compound; space group; system; functional; remark; electron band mass [m₀]
TiHfBiNaO6; F-43m, no. 216; -; PBEsol; doubtful; 0.28
ZrHfO4; Pc, no. 7; (001)-plane biaxial strain: -4.5%, cell clamped out of plane; PBEsol; -; 1.02
rock-salt MgTe; -; -; PBEsol; -; 0.21
Al3Ga2Sb5; Imm2, no. 44; under biaxial strain of -2.25% in the (100) plane; rSCAN; -; 0.17
Ti2SrBaO6; Fm-3m, no. 225; -; PBEsol; -; 0.55
Zn3Cd2Mg3S8; Cmm2, no. 35; -; PBEsol; -; 0.19
LuNbO4; P-4m2; -; AM05; doubtful; 0.59
TaLi2SbO6; R-3, no. 148; -; PBE+U; -; 0.64
rock-salt MgS; Fm-3m, no. 225; under biaxial strain of +2% in the (001) plane; GLLB-SC; -; 0.40
GeSi5; Imm2; +2.4% shear strain between [100] and [001]; PBEsol; doubtful; 0.27
KNaGeAs2; Ima2; -; WC; -; 0.92
SnGeSi14; P-4m2, no. 115; -; LDA; -; 0.27
SnSi3Ge4; P-4m2, no. 115; ε = +1.6% along [001], all other strain components zero; PBE; doubtful: the gap is so narrow that the bands may be inverted; 0.13
ZnCdSSe; P3m1, no. 156; (11-20)-plane biaxial strain: +3%, cell clamped out of plane; LDA; -; 0.08
GaAl3O6; Cm, no. 8; under biaxial strain of -4.5% in the (010) plane; r2SCAN; -; 0.38
ZnCdI4; -; two-dimensional crystal; PBE; doubtful; 0.54